Simulation summary

## Ac$_{2}$BiO$_{3}$Br$_{3}$ (P2$_{1}$/m)
r²SCAN results
density: 7.61 g/cm³
cohesive energy: 5.05 eV/atom

## Li$_{2}$Mn$_{3}$O$_{7}$ (C2/m), transition: Néel
r2SCAN+U fit to orders, Monte Carlo results
Néel temperature by the fit to orders: 83 K

## PrMn2Sb3O12 (P3)
r2SCAN+U results
density: 5.90 g/cm³
energy above competing phases: 25 meV/atom

## Li$_{2}$WO$_{4}$-IV (C2/c)
r²SCAN results
formation energy: -2.42 eV/atom
expt.: Li2WO4 (R-3): formation enthalpy -1603 kJ/mol

## Mn2F5 (Cmcm)
r2SCAN+U results
density: 3.29 g/cm³
energy above competing phases: 10 meV/atom
expt.: Mn2F5 (phase not stated): density 3.93 g/cm³ (powder, X-ray density from the cell, X-ray diffraction)

## Mn$_{2}$NiIr (P4/mmm)
r²SCAN results
formation energy: -0.38 eV/atom

## CaFe$_{2}$SiO$_{6}$ (C2)
r2SCAN+U results
density: 3.97 g/cm³

## KSnAs (P6$_{3}$mc)
optB86b-vdW results
magnetic moment: 0.00 μB/atom